Simulation summary

Calculations on the reaction Al-O + H2 → Al-H + H-O of one molecule with one Al-O bond in vitreous LaAlO<sub>3</sub> (at one 1.76 Å bond picked for a low transition state, with the attacked Al bonded to 4 O, and the leaving O to 1 Al and 3 La at angles of 84°, 123° and 131° to the bond, with the molecule beside it, before it reacts) with r²SCAN+rVV10 (remark: a learned potential made the glass; other bonds change too) yield a q<sub>Bader</sub>(attacked Al) of 2.47 e, a leaving O Bader charge of -1.54 e, an AIM charge on the attacking hydrogen atom from the reactant molecule of -0.03 e and a Bader charge q(H) of the transferred atom of 0.00 e.